Calculations on a (112)-oriented surface of ThHg$_6$ intermetallic (P4/mmm) with r²SCAN yield an E$_{vac}$ − E$_F$ of 3.9 eV. Calculations on a (10$\bar{1}$0)-oriented surface of indium hafnium nitride (InHf$_3$N$_2$) (P6$_3$/mmc) with r²SCAN yield an E$_{vac}$ − E$_F$ of 3.4 eV. With r²SCAN, we obtain for a (311)-oriented CaF2-type nickel disilicide surface (no spin) an E$_{vac}$ − E$_F$ of 5.0 eV. In the lab, NiSi2 (Fm-3m) shows a work function of 5.03 eV. With r²SCAN, we obtain for a (0001)-oriented surface of niobium vanadium carbide (NbV$_2$C$_2$) (R$\bar{3}$m) an E$_{vac}$ − E$_F$ of 4.4 eV. Calculations on a (110)-oriented D03 TaW$_3$ surface with r²SCAN yield an E$_{vac}$ − E$_F$ of 4.8 eV. Calculations on a (11$\bar{2}$2)-oriented C14 MgIr$_2$ surface with r²SCAN yield an E$_{vac}$ − E$_F$ of 4.6 eV. Calculations on the (110) surface of La3Co2TlSn6 (Cmmm) with r2SCAN+rVV10 yield an E$_{vac}$ − E$_F$ of 4.0 eV. Calculations on a (130)-oriented surface of ScPdZn intermetallic (Cmcm) with r²SCAN yield an E$_{vac}$ − E$_F$ of 3.8 eV. Calculations on a (111)-oriented C49-titanium disilicide surface with r²SCAN yield an E$_{vac}$ − E$_F$ of 4.3 eV. In the lab, TiSi2 (Fddd) shows a work function of 3.95 eV. Calculations on a (210)-oriented Cr3Si-type V$_3$As surface with r²SCAN yield an E$_{vac}$ − E$_F$ of 4.3 eV. Calculations on a (021)-oriented surface of Sr$_3$Pd$_3$Sn intermetallic (Cmcm) with r2SCAN+rVV10 yield an E$_{vac}$ − E$_F$ of 2.8 eV. With r2SCAN+rVV10, we obtain for a (010)-oriented surface of tantalum niobium boride (TaNbB) (Cmcm) an E$_{vac}$ − E$_F$ of 3.8 eV. With r2SCAN+rVV10, we obtain for the (001) surface of Pt2Mo-type MoNi2 (Immm) (no spin) an E$_{vac}$ − E$_F$ of 5.2 eV. Calculations on a (100)-oriented surface of Ca$_2$Au$_3$In$_5$ intermetallic (Cmc2$_1$) with r2SCAN+rVV10 yield an E$_{vac}$ − E$_F$ of 4.0 eV. Calculations on a (11$\bar{2}$)-oriented surface of bismuth indium oxide (BiIn$_2$O$_5$) (C2/c) with r²SCAN yield an E$_{vac}$ − E$_F$ of 5.8 eV. With GGA-PBEsol, we obtain for a (20$\bar{2}$1)-oriented surface of LaPd$_5$ intermetallic (P6/mmm) an E$_{vac}$ − E$_F$ of 4.2 eV.